Calculated properties

According to LAK on r2SCAN geometries, an O atom (bonded to 3 Ga; 3.64 Å from the defect) (the lower in coupling of 2 such) at an O vacancy holding two H (charge +2; as one H on metal and a hydroxyl; the missing O was bonded to 3 Ga; nearest metals Ga at 1.9 Å, Ga at 2.3 Å, Ga at 2.5 Å, Ga at 2.7 Å and Ga at 2.9 Å) in glassy Ga2O3 (remark: such values missed their lab check; a learned potential made the glass) has a nuclear quadrupole coupling constant C_Q of ¹⁷O of 4.54 MHz. At the HSE06 on r2SCAN geometries level, an O atom (bonded to 3 Ga; 2.41 Å from the defect) at an O vacancy holding one H (charge -1; as H on metal; the missing O was bonded to 3 Ga; nearest metals Ga at 1.5 Å, Ga at 1.5 Å, Ga at 1.8 Å, Ga at 3.3 Å and Ga at 3.5 Å) in a-GaZnO (Ga:Zn = 5:1) (remark: such values missed their lab check; a learned potential made the glass; metals trap two of the electrons) shows a nuclear quadrupole coupling constant C_Q of ¹⁷O of 6.44 MHz. At the DFT-r2SCAN level, an O atom (neighbours Ga at 1.92 Å (which has 6 O), In at 2.19 Å (5 O), In at 2.22 Å (6 O), In at 2.27 Å (6 O); 3.49 Å from the defect) at an O vacancy holding one H (charge +1; as H on metal; the missing O was bonded to 2 In and 2 Ga; nearest metals In at 1.9 Å, Ga at 2.0 Å, In at 2.1 Å, Ga at 2.9 Å and Ga at 3.6 Å) in a-InGaO (In:Ga = 2:1) (remark: such values missed their lab check; a learned potential made the glass; includes a lasting rearrangement of the glass) shows a nuclear quadrupole coupling constant C_Q of ¹⁷O of -1.34 MHz and a quadrupolar asymmetry parameter ηQ of 0.80. At the HSE06 on r2SCAN geometries level, an O atom (bonded to 2 In and 2 Zn; 2.80 Å from the defect) at an O vacancy holding two H (charge +2; as one H on metal and a hydroxyl; the missing O was bonded to 1 In and 3 Zn; nearest metals Zn at 1.9 Å, Zn at 2.0 Å, In at 2.2 Å, Zn at 2.2 Å and Zn at 2.8 Å) in a-InZnO (In:Zn = 1:2) (remark: such values missed their lab check; a learned potential made the glass; the sign means little, as η is near 1) shows a nuclear quadrupole coupling constant C_Q of ¹⁷O of -2.84 MHz. According to DFT-r2SCAN, an O atom (bonded to 3 Ga and 1 Zn; 3.53 Å from the defect) at interstitial H (charge -1; as a hydroxyl; nearest metals Zn at 2.4 Å, Zn at 2.4 Å, Zn at 2.5 Å, Zn at 2.6 Å and Ga at 2.7 Å) in a-GaZnO (Ga:Zn = 1:1) (remark: such values missed their lab check; a learned potential made the glass; metals trap two of the electrons; includes a lasting rearrangement of the glass) has a nuclear quadrupole coupling constant C_Q of ¹⁷O of 2.32 MHz and a quadrupolar asymmetry parameter ηQ of 0.66. According to r2SCAN with semicore states, an O atom (bonded to 2 In and 1 Ga at 1.87 to 2.19 Å) in amorphous In-Ga oxide (In:Ga = 1:1) (defect-free, quenched sample 7) (remark: such values missed their lab check; a learned potential made the glass) has a nuclear quadrupole coupling constant C_Q of ¹⁷O of 4.77 MHz. According to HSE06 on r2SCAN geometries, an O atom (bonded to 2 Ga and 1 Zn; 3.16 Å from the defect) at interstitial H (charge -1; as H on metal; nearest metals Ga at 1.6 Å, Ga at 2.5 Å, Ga at 2.9 Å, Ga at 3.0 Å and Ga at 3.2 Å) in a-GaZnO (Ga:Zn = 2:1) (remark: such values missed their lab check; a learned potential made the glass; usually not the lowest form at this charge) has a nuclear quadrupole coupling constant C_Q of ¹⁷O of 6.82 MHz. According to LAK on r2SCAN geometries, an O atom (bonded to 1 In and 2 Ga; 3.59 Å from the defect) at an O vacancy with one H 2.1 Å away (charge -1; as H on metal; the missing O was bonded to 1 In and 2 Ga; the metals nearest to the vacant site are Ga at 1.6 Å, Ga at 1.6 Å, In at 2.3 Å, Ga at 3.5 Å and Ga at 3.8 Å) in amorphous indium gallium zinc oxide with an atomic ratio of In:Ga:Zn = 2:3:1 (remark: such values missed their lab check; a learned potential made the glass; metals trap two of the electrons, and in HSE06 such forms are almost never as stable as charge +1) has a nuclear quadrupole coupling constant C_Q of ¹⁷O of 4.57 MHz. According to LAK on r2SCAN geometries, an O atom (bonded to 2 In and 2 Ga; 2.77 Å from the defect) at interstitial H (charge -1; as H on metal; nearest metals Ga at 1.5 Å, Ga at 1.9 Å, Ga at 2.8 Å, In at 3.0 Å and Ga at 3.1 Å) in a-InGaO (In:Ga = 1:2) (remark: such values missed their lab check; a learned potential made the glass; usually not the lowest form at this charge) has a nuclear quadrupole coupling constant C_Q of ¹⁷O of 2.79 MHz. According to DFT-r2SCAN, an O atom (bonded to 3 Zn; to 1 Ga and 3 Zn without the defect; 2.12 Å from the defect) at interstitial H (charge -1; as a hydroxyl; nearest metals Ga at 2.4 Å, Zn at 2.4 Å, Zn at 2.8 Å, Zn at 3.0 Å and Zn at 3.1 Å) in a-GaZnO (Ga:Zn = 1:5) (remark: such values missed their lab check; a learned potential made the glass; metals trap two of the electrons, and in HSE06 such forms are almost never as stable as charge +1; includes a lasting rearrangement of the glass; the sign means little, as η is near 1) has a nuclear quadrupole coupling constant C_Q of ¹⁷O of -2.01 MHz and a quadrupolar asymmetry parameter ηQ of 0.91. At the HSE06 on r2SCAN geometries level, an O atom (bonded to 3 In and 1 Ga; 3.40 Å from the defect) at interstitial H (charge +1; as a hydroxyl; nearest metals In at 2.7 Å, In at 2.7 Å, In at 2.8 Å, Ga at 3.1 Å and In at 3.5 Å) in a-InGaO (In:Ga = 3:1) (remark: such values missed their lab check; a learned potential made the glass) shows a nuclear quadrupole coupling constant C_Q of ¹⁷O of 2.81 MHz. At the DFT-r2SCAN level, an O atom (bonded to 1 In, 1 Ga and 1 Zn; 1.72 Å from the defect) at interstitial H (charge -1; as a hydroxyl; nearest metals Ga at 2.4 Å, In at 2.5 Å, In at 2.6 Å, Ga at 2.9 Å and In at 3.1 Å) in amorphous indium gallium zinc oxide with an atomic ratio of In:Ga:Zn = 3:1:1 (remark: such values missed their lab check; a learned potential made the glass; it may ionize in a larger cell; metals trap two of the electrons, and in HSE06 such forms are almost never as stable as charge +1; includes a lasting rearrangement of the glass) shows a nuclear quadrupole coupling constant C_Q of ¹⁷O of 5.05 MHz and a quadrupolar asymmetry parameter ηQ of 0.82. At the LAK on r2SCAN geometries level, an O atom (bonded to 2 Ga and 2 Zn; 3.04 Å from the defect) at interstitial H (charge +1; as a hydroxyl; nearest metals Zn at 2.4 Å, Ga at 2.7 Å, Zn at 2.8 Å, Ga at 2.8 Å and Zn at 2.9 Å) in reduced-density amorphous InGaZnO4 (ρ = 5.53 g cm⁻³) (remark: such values missed their lab check; a learned potential made the glass) shows a nuclear quadrupole coupling constant C_Q of ¹⁷O of -3.92 MHz. At the HSE06 on r2SCAN geometries level, an O atom (bonded to 3 In; 2.90 Å from the defect) at an O vacancy with one H 4.0 Å away (charge -1; as H on metal; the missing O was bonded to 4 In; the metals nearest to the vacant site are In at 1.7 Å, In at 1.9 Å, In at 2.0 Å, Zn at 3.7 Å and Ga at 3.8 Å) in amorphous In-Ga-Zn oxide (In:Ga:Zn = 4:1:1) (remark: such values missed their lab check; a learned potential made the glass; metals trap two of the electrons, and in HSE06 such forms are almost never as stable as charge +1) shows a nuclear quadrupole coupling constant C_Q of ¹⁷O of 4.66 MHz. At the LAK on r2SCAN geometries level, an O atom (bonded to 3 In and 1 Zn; 3.97 Å from the defect) at interstitial H (charge -1; as a hydroxyl; nearest metals In at 2.4 Å, In at 2.5 Å, Zn at 2.6 Å, In at 2.7 Å and In at 2.8 Å) in a-InZnO (In:Zn = 2:1) (remark: such values missed their lab check; a learned potential made the glass; it may ionize in a larger cell; metals trap two of the electrons, and in HSE06 such forms are almost never as stable as charge +1; includes a lasting rearrangement of the glass; the sign means little, as η is near 1) shows a nuclear quadrupole coupling constant C_Q of ¹⁷O of 2.46 MHz. At the LAK on r2SCAN geometries level, an O atom (bonded to 2 In and 2 Zn; 3.17 Å from the defect) at an O vacancy (charge +2; the missing O was bonded to 2 In and 2 Zn; nearest metals In at 2.4 Å, In at 2.5 Å, Zn at 2.5 Å, Zn at 2.9 Å and Zn at 2.9 Å) in a-InZnO (In:Zn = 1:3) (remark: such values missed their lab check; a learned potential made the glass) shows a nuclear quadrupole coupling constant C_Q of ¹⁷O of 2.18 MHz. According to LAK on r2SCAN geometries, an O atom (bonded to 2 In and 2 Zn at 1.97 to 2.19 Å) in amorphous indium gallium zinc oxide with an atomic ratio of In:Ga:Zn = 2:1:3 (pristine structure from quench run 6) (remark: such values missed their lab check; a learned potential made the glass) has a nuclear quadrupole coupling constant C_Q of ¹⁷O of 3.51 MHz. According to r2SCAN with semicore states, an O atom (bonded to 4 In at 2.03 to 2.28 Å) in amorphous In-Zn oxide (In:Zn = 5:1) (defect-free, quenched sample 5) (remark: such values missed their lab check; a learned potential made the glass) has a nuclear quadrupole coupling constant C_Q of ¹⁷O of -3.40 MHz. At the HSE06 on r2SCAN geometries level, an O atom (bonded to 1 In, 1 Ga and 1 Zn; 2.82 Å from the defect) at an O vacancy (charge 0; the missing O was bonded to 3 Ga; nearest metals Ga at 1.4 Å, Ga at 1.7 Å, Ga at 2.4 Å, Ga at 3.5 Å and In at 3.6 Å) in amorphous indium gallium zinc oxide with an atomic ratio of In:Ga:Zn = 1:4:1 (remark: such values missed their lab check; a learned potential made the glass) shows a nuclear quadrupole coupling constant C_Q of ¹⁷O of 5.76 MHz. According to DFT-r2SCAN, an O atom (bonded to 2 In and 2 Zn; 3.13 Å from the defect) at interstitial H (charge +1; as a hydroxyl; nearest metals In at 2.6 Å, In at 2.7 Å, In at 2.7 Å, Zn at 2.9 Å and Ga at 2.9 Å) in amorphous indium gallium zinc oxide with an atomic ratio of In:Ga:Zn = 5:1:6 (remark: such values missed their lab check; a learned potential made the glass; includes a lasting rearrangement of the glass; the sign means little, as η is near 1) has a nuclear quadrupole coupling constant C_Q of ¹⁷O of -2.43 MHz and a quadrupolar asymmetry parameter ηQ of 0.94. At the r2SCAN with semicore states level, an O atom (bonded to 1 In, 1 Ga and 1 Zn at 1.82 to 2.21 Å) in amorphous indium gallium zinc oxide with an atomic ratio of In:Ga:Zn = 1:3:6 (pristine structure from quench run 6) (remark: such values missed their lab check; a learned potential made the glass) shows a nuclear quadrupole coupling constant C_Q of ¹⁷O of 3.62 MHz. According to HSE06 on r2SCAN geometries, an O atom (bonded to 2 Ga and 1 Zn; 3.05 Å from the defect) at interstitial H (charge -1; as a hydroxyl; nearest metals Zn at 2.2 Å, Zn at 2.4 Å, Zn at 2.5 Å, In at 3.0 Å and In at 3.1 Å) in amorphous In-Ga-Zn oxide (In:Ga:Zn = 3:2:1) (remark: such values missed their lab check; a learned potential made the glass; the structure isn't a minimum in HSE06; it may ionize in a larger cell; metals trap two of the electrons, and in HSE06 such forms are almost never as stable as charge +1) has a nuclear quadrupole coupling constant C_Q of ¹⁷O of 6.04 MHz. At the LAK on r2SCAN geometries level, an O atom (bonded to 2 Ga and 2 Zn at 1.87 to 2.31 Å) in amorphous indium gallium zinc oxide with an atomic ratio of In:Ga:Zn = 2:1:1 (pristine structure from quench run 8) (remark: such values missed their lab check; a learned potential made the glass) shows a nuclear quadrupole coupling constant C_Q of ¹⁷O of -2.86 MHz. At the HSE06 on r2SCAN geometries level, an O atom (bonded to 1 Ga and 3 Zn; 3.18 Å from the defect) at an O vacancy (charge 0; the missing O was bonded to 1 Ga and 2 Zn; nearest metals Ga at 1.5 Å, Zn at 1.5 Å, Zn at 2.1 Å, Ga at 3.2 Å and Zn at 3.4 Å) in a-GaZnO (Ga:Zn = 1:2) (remark: such values missed their lab check; a learned potential made the glass) shows a nuclear quadrupole coupling constant C_Q of ¹⁷O of -3.74 MHz.